r²SCAN run on Zr2Rh (space group I4/mcm), (101) surface, 6.3 Å film finished: mean nearest-neighbour (NN) spacing = 2.651 Å, slab thickness d between the centres of the outermost atoms = 4.665 Å, closest atom–atom distance = 2.613 Å
PET-OMAD-S (machine-learned potential) run on orthorhombic Mg₃Ag₅ (space group C222) finished: ΘD (elastic) = 249.7 K
GGA-PBE run on trigonal RuCo₂ (space group P3̄m1), (0001) face, film 18.7 angstroms in thickness finished: magnetization M = 1.04 μB/atom
rev-vdW-DF2 run on orthorhombic Pd₂GeSi (space group Pmn2₁), substitutional In impurity at the Ge site (In_{Ge}), 12.5% In-doped finished: density of electronic states g(E) within roughly 0.4 eV on either side of the Fermi level = 0.278 states/eV per atom
DFT-LDA run on tetragonal SrZrB₄C₄ (space group P4/m), substitutional Ba impurity at the Sr site (Ba_{Sr}), 1-in-4 replacement finished: density of electronic states g(E) within roughly 0.4 eV on either side of the Fermi level = 0.119 states/eV per atom
PBE+D3(BJ) run on Sn2GeSe6 (space group C2/m), sheet, 1 layer finished: mh* (harmonic average over directions) = 0.383 m0
HSEsol run on trigonal MgAl₂H₈ (space group P3̄m1) finished: calculated Eg = 5.58 eV
GGA-PBE run on rock-salt TaC (space group Fm-3m) finished: density of electronic states g(E) within roughly 0.2 eV on either side of the Fermi level = 0.319 states/eV per atom, average band velocity magnitude at EF = 9.505 10⁵ m/s